Calculated properties

r²SCAN gives P in the symmetric tilt Σ3(112)/[1-10] GB of fcc Rh (solute in its most stable interstitial site, area per solute 0.71 nm²) (remark: this method missed its lab check) a segregation energy relative to a substitutional site in bulk Rh (negative = favorable segregation) of -1.41 eV.